[DFT-r2SCAN] CsMgAgO2 in Cmme: mean atomic volume = 19 Å3/atom